First-principles data

YNdO3 (P3m1) by GGA-PBE => largest spin moment on one atom 2.799 μB